DFT results

DFT (r2SCAN) predicts that the (001) surface of K3NS2O6·H2O [P-1] (ending in H over KO) has an E$_{surf}$ of 0.25 J/m^2.
DFT (r2SCAN) gives a (001)-oriented surface of Mg$_{2}$Rh$_{3}$Zn [Cmmm, No. 65] (terminated by a half-occupied layer of Rh over Mg$_{2}$Zn) an E$_{surf}$ of 1.99 J/m^2.
DFT (r2SCAN) gives a (100)-oriented surface of alpha-MoGe$_{2}$ (terminated by Ge over Ge and 2 Mo) an E$_{surf}$ of 1.92 J/m^2.
DFT (r2SCAN) predicts that the (10-11) surface of Y2(CN2)3 [R-3c] (ending in CN2 over N) has an E$_{surf}$ of 0.79 J/m^2.
DFT (r2SCAN) gives a (110)-oriented surface of orthorhombic SrBi$_{2}$Ta$_{2}$O$_{9}$ [Cmc2$_{1}$, No. 36] (terminated by O over BiO and TaO) an E$_{surf}$ of 1.15 J/m^2.
DFT (r2SCAN) gives a (010)-oriented surface of CaIr$_{2}$B$_{2}$ [Fddd, No. 70] (terminated by B over CaIr$_{2}$) an E$_{surf}$ of 2.02 J/m^2.
DFT (r2SCAN) gives a (10$\bar{1}$0)-oriented surface of LaNiSb [P6$_{3}$/mmc, No. 194] (terminated by NiSb over 2 La) an E$_{surf}$ of 1.24 J/m^2.
r2SCAN+rVV10 gives the (001) surface of chalcopyrite CdSnAs2 [I-42d] (ending in half a plane of As over CdSn) an E$_{surf}$ of 0.74 J/m^2.
DFT (r2SCAN) gives a (001)-oriented surface of BaZn$_{2}$Si$_{2}$ [I4/mmm, No. 139] (terminated by a half-occupied layer of Ba over Si) an E$_{surf}$ of 0.99 J/m^2.
DFT (r2SCAN) gives the (100) surface of KGaCr2O8 [C2/m] (ending in O over O and Cr) an E$_{surf}$ of 0.39 J/m^2.
DFT (r2SCAN) gives a (010)-oriented surface of Ba$_{2}$RuOF$_{6}$ [Cc, No. 9] (terminated by F over F and Ba) an E$_{surf}$ of 0.46 J/m^2.
DFT (r2SCAN) gives a (0001)-oriented surface of RbScO$_{2}$ [R$\bar{3}$m, No. 166] (terminated by a half-occupied layer of Rb over O) (remark: The ionisation energy lies outside the usual range, so it may be wrong) an E$_{surf}$ of 0.63 J/m^2.
DFT (r2SCAN) predicts that a (210)-oriented surface of Y$_{2}$Si$_{2}$O$_{7}$ [Pnma, No. 62] (terminated by O over O and O) has an E$_{surf}$ of 1.20 J/m^2.
DFT (r2SCAN) gives a (10$\bar{1}$)-oriented surface of NbMn$_{2}$P$_{12}$ [C2/c, No. 15] (terminated by P over 3 P) an E$_{surf}$ of 1.01 J/m^2.
DFT (r2SCAN) predicts that the (110) surface of Ta5Sb4 [I4/m] (ending in Sb over Ta) has an E$_{surf}$ of 0.77 J/m^2.
r2SCAN+U gives a (011)-oriented surface of blödite-type Na$_{2}$Ni(SO$_{4}$)$_{2}$·4H$_{2}$O (terminated by a half-occupied layer of O over a half-occupied layer of O, a half-occupied layer of O and Na) an E$_{surf}$ of 0.38 J/m^2.
DFT (r2SCAN) gives a (101)-oriented surface of SrAgSeF [P4/nmm, No. 129] (terminated by Sr over AgF) an E$_{surf}$ of 0.67 J/m^2.
r2SCAN+U gives a (112)-oriented surface of NiSeO$_{4}$ [Cmcm, No. 63] (terminated by O over O) an E$_{surf}$ of 0.61 J/m^2.
DFT (r2SCAN) predicts that a (10$\bar{1}$0)-oriented surface of La$_{6}$NiGa$_{2}$ [P$\bar{6}$2m, No. 189] (terminated by La over Ga) has an E$_{surf}$ of 0.86 J/m^2.
DFT (r2SCAN) predicts that a (10$\bar{1}$0)-oriented surface of CePdTl [P$\bar{6}$2m, No. 189] (terminated by a half-occupied layer of CePdTl over Tl) has an E$_{surf}$ of 1.18 J/m^2.
DFT (r2SCAN) gives a (010)-oriented surface of GaAl$_{2}$As$_{3}$ [Cc, No. 9] (terminated by GaAlAs$_{2}$ over Al$_{2}$As$_{2}$) an E$_{surf}$ of 0.78 J/m^2.
DFT (r2SCAN) gives a (0001)-oriented surface of Li$_{5}$In$_{4}$ [P$\bar{3}$m1, No. 164] (terminated by a half-occupied layer of Li over Li and In) an E$_{surf}$ of 0.61 J/m^2.
DFT (r2SCAN) gives a (102)-oriented surface of Al$_{4}$CON$_{2}$ [I$\bar{4}$2m, No. 121] (terminated by Al$_{4}$CON$_{2}$ over Al$_{4}$CON$_{2}$) an E$_{surf}$ of 2.35 J/m^2.
DFT (r2SCAN) predicts that a (10$\bar{1}$2)-oriented surface of AgIrSbO$_{6}$ [P$\bar{3}$1c, No. 163] (terminated by 2 O over 2 O and IrSb) has an E$_{surf}$ of 0.75 J/m^2.
DFT (r2SCAN) predicts that a (100)-oriented surface of Mn$_{2}$CoAl$_{3}$ [P4/mmm, No. 123] (terminated by a half-occupied layer of Al over Mn$_{2}$Co) has an E$_{surf}$ of 2.19 J/m^2.
DFT (r2SCAN) predicts that a (100)-oriented surface of BaPd$_{4}$B [Pnma, No. 62] (terminated by Pd over PdB) has an E$_{surf}$ of 1.20 J/m^2.
r2SCAN+U predicts that a (10$\bar{1}$)-oriented surface of Nd$_{2}$CoMnO$_{6}$ [P2$_{1}$/c, No. 14] (terminated by O over O and O) has an E$_{surf}$ of 1.55 J/m^2.
DFT (r2SCAN) gives a (110)-oriented surface of PdIn [Pm$\bar{3}$m, No. 221] (terminated by PdIn over PdIn) an E$_{surf}$ of 0.88 J/m^2.
r2SCAN+U predicts that a (10$\bar{1}$)-oriented surface of NaCaMn$_{2}$(HPO$_{4}$)$_{2}$(PO$_{4}$) [C2/c, No. 15] (terminated by O (out of MnPO$_{2}$) over O, MnPO (out of MnPO$_{2}$) and O) has an E$_{surf}$ of 0.64 J/m^2.
DFT (r2SCAN) gives a (211)-oriented surface of Ta$_{6}$SnSb [Pm$\bar{3}$, No. 200] (terminated by 2 Ta over Ta$_{2}$SnSb) an E$_{surf}$ of 2.04 J/m^2.
DFT (r2SCAN) gives a (001)-oriented surface of Ho$_{2}$AlSi$_{2}$ [Immm, No. 71] (terminated by Ho over AlSi$_{2}$) an E$_{surf}$ of 1.96 J/m^2.
DFT (r2SCAN) predicts that a (10$\bar{1}$0)-oriented surface of Fe$_{2}$Si [P$\bar{6}$2m, No. 189] (terminated by Fe over Si, Fe and Fe$_{2}$Si) has an E$_{surf}$ of 2.25 J/m^2.